{"compound": "ZrRuSi", "space_group": "P-62m", "method": "r²SCAN", "current spin polarisation (positive for majority spin) [%]": 0.0, "lowest Drude plasma frequency in any crystal direction [eV]": 2.12, "ħω_p (largest principal component) [eV]": 6.36, "ρ × λ [10⁻¹⁶ Ω m²]": 15.4, "ρλ along the best axis [10⁻¹⁶ Ω m²]": 6.7, "ρ0λ along the worst transport axis [10⁻¹⁶ Ω m²]": 42.5}
{"compound": "Ti₄Zr₆Sb₇", "space_group": "No. 162", "method": "r²SCAN", "current spin polarisation (positive for majority spin) [%]": 4, "lowest Drude plasma frequency in any crystal direction [eV]": 2.03, "ħω_p (largest principal component) [eV]": 2.20, "ρ × λ [10⁻¹⁶ Ω m²]": 27.9, "ρλ along the best axis [10⁻¹⁶ Ω m²]": 26.1, "ρ0λ along the worst transport axis [10⁻¹⁶ Ω m²]": 28.9}